Computed values

According to r2SCAN+U, MgNiZrO4 (P2/c) (remark: the magnetic order is undecided) has a largest atomic magnetic moment of 1.69 μ_B, a μ0M of 0.19 T and an energetic preference for ferromagnetism over the lowest-lying alternative ordering of -45 meV per magnetic atom.
At the r²SCAN level, TiMnSi (P-62m) shows an enthalpy of formation of -0.67 eV per atom.